Computed values

* tetragonal BeO2Rb2 (I4/mmm, No. 139): DFT-LDA energy of formation -1.9 eV per atom
* rhombohedral Al3CuSc2 (R-3m, No. 166): BEEF-vdW energy of formation -0.5 eV per atom